Calculated properties

When LaYCu2S4 (P-3m1, No. 164) (+1.5% equibiaxial strain in (11-20)) is calculated with PBEsol, the energy relative to the unstrained structure is 4.063 meV atom⁻¹ and the average in-plane normal stress (+ tensile, − compressive) is 1.633 GPa.

When ordered In0.5Ga0.5S0.5Se0.5 (R3m, No. 160) (-3% biaxial strain in (0001), no Poisson relaxation) is calculated with PET-OMat-S+D3(BJ) (machine-learned potential), the energy relative to the unstrained structure is 16.02 meV atom⁻¹ and the average in-plane normal stress (+ tensile, − compressive) is -3.646 GPa.

When HgSc4As4Se (R3m, No. 160) (uniaxial [11-20] strain of +1.5%) is calculated with SevenNet-l3i5 (machine-learned potential), the energy relative to the unstrained structure is 0.178 meV atom⁻¹ and the uniaxial normal stress (compression negative) is 0.110 GPa.

When Li2ScTlS2Se2 (P1, No. 1) (uniaxial ε_[010] = -2.25%, ε⊥ = 0) is calculated with PBEsol, the energy relative to the unstrained structure is 1.585 meV atom⁻¹ and the uniaxial normal stress (compression negative) is -0.929 GPa.

When rock-salt CaO (-3% equibiaxial strain in (111)) is calculated with rigid-ion Morse (force field), the energy relative to the unstrained structure is 14.84 meV atom⁻¹ and the average in-plane normal stress (+ tensile, − compressive) is -6.032 GPa.

We ran PET-MAD-S 1.6 (machine-learned potential) on AgTlSe2 (R-3m) (+1.2% biaxial strain in the (11-20) plane) and found that its energy relative to the unstrained structure is 1.726 meV atom⁻¹ and its average in-plane normal stress (+ tensile, − compressive) is 0.959 GPa.

We ran PET-OMat-S (machine-learned potential) on Pd4S (P-421c, No. 114) (uniaxial ε_[100] = +3.6%, ε⊥ = 0) and found that its energy relative to the unstrained structure is 11.20 meV atom⁻¹ and its uniaxial normal stress (compression negative) is 6.184 GPa.

When AlInWO6 (P312, No. 149) (+1% equibiaxial strain in (10-10)) is calculated with BEEF-vdW, the energy relative to the unstrained structure is 2.350 meV atom⁻¹ and the average in-plane normal stress (+ tensile, − compressive) is 3.690 GPa.

We ran PET-OMat-S (machine-learned potential) on chalcopyrite CuGaS2 (uniaxial [110] strain of -3%) and found that its energy relative to the unstrained structure is 5.062 meV atom⁻¹ and its uniaxial normal stress (compression negative) is -2.895 GPa.

When ordered Ba0.75Ca0.25Te (Cmmm, No. 65) (+1% equibiaxial strain in (001)) is calculated with r2SCAN, the energy relative to the unstrained structure is 1.554 meV atom⁻¹ and the average in-plane normal stress (+ tensile, − compressive) is 0.597 GPa.

When ZrGe2O6 (P-31m, No. 162) (+4.5% shear deformation between [11-20] and [0001]) is calculated with r2SCAN, the energy relative to the unstrained structure is 10.01 meV atom⁻¹ and the shear stress τ is 6.847 GPa.

When TiAg (Pmma, No. 51) (+2.4% biaxial strain in (010), no Poisson relaxation) is calculated with PET-OMat-S (machine-learned potential), the energy relative to the unstrained structure is 13.18 meV atom⁻¹ and the average in-plane normal stress (+ tensile, − compressive) is 4.567 GPa.

We ran WC on RuGa2 (Fddd, No. 70) (+2.25% equibiaxial strain in (001)) and found that its energy relative to the unstrained structure is 12.21 meV atom⁻¹ and its average in-plane normal stress (+ tensile, − compressive) is 5.912 GPa.

When BaMnGa2Ge (P4/mmm) (+2.4% biaxial strain in the (100) plane) is calculated with MACE-MPA-0 (machine-learned potential), the energy relative to the unstrained structure is 11.18 meV atom⁻¹ and the average in-plane normal stress (+ tensile, − compressive) is 3.159 GPa.

When CrB-type YSi (+3% equibiaxial strain in (100)) is calculated with MACE-MPA-0 (machine-learned potential), the energy relative to the unstrained structure is 18.37 meV atom⁻¹ and the average in-plane normal stress (+ tensile, − compressive) is 4.361 GPa.

When SrBi2S6 (P-31m) (+2% uniaxial strain along [1-100], other dimensions held) is calculated with SevenNet-l3i5 (machine-learned potential), the energy relative to the unstrained structure is 1.840 meV atom⁻¹ and the uniaxial normal stress (compression negative) is 1.035 GPa.

When InGaN2 (R-3m) (+1.6% biaxial strain in the (10-10) plane) is calculated with N12, the energy relative to the unstrained structure is 4.746 meV atom⁻¹ and the average in-plane normal stress (+ tensile, − compressive) is 5.032 GPa.

When SnSi6C (P-42m) (-2.4% biaxial strain in the (001) plane) is calculated with MS2, the energy relative to the unstrained structure is 14.06 meV atom⁻¹ and the average in-plane normal stress (+ tensile, − compressive) is -5.098 GPa.

We ran PBEsol on ordered Mg0.2Hg0.8Se0.8Te0.2 (I-4m2, No. 119) (+3.6% equibiaxial strain in (001)) and found that its energy relative to the unstrained structure is 8.543 meV atom⁻¹ and its average in-plane normal stress (+ tensile, − compressive) is 1.258 GPa.

When fcc Cu (+1.5% biaxial strain in (110), no Poisson relaxation) is calculated with PBEsol (remark: doubtful: two programs disagree under PBEsol), the energy relative to the unstrained structure is 6.083 meV atom⁻¹.

We ran PBEsol on TiSi3C4 (Amm2, No. 38) (uniaxial [010] strain of +2.25%) and found that its energy relative to the unstrained structure is 4.705 meV atom⁻¹ and its uniaxial normal stress (compression negative) is 6.166 GPa.

We ran PET-OMat-S (machine-learned potential) on Zn2Cu (P4/nmm, No. 129) (-1.2% equibiaxial strain in (001)) and found that its energy relative to the unstrained structure is 0.318 meV atom⁻¹ and its average in-plane normal stress (+ tensile, − compressive) is -0.209 GPa.

We ran PBEsol on 3R-AgGaO2 (uniaxial [11-20] strain of +2%) and found that its energy relative to the unstrained structure is 2.861 meV atom⁻¹ and its uniaxial normal stress (compression negative) is 3.769 GPa.

We ran PET-MAD-S 1.6 (machine-learned potential) on PbSe2 (I4/mcm) (+1.5% biaxial strain in the (001) plane, other dimensions held) and found that its energy relative to the unstrained structure is 4.211 meV atom⁻¹ and its average in-plane normal stress (+ tensile, − compressive) is 1.588 GPa.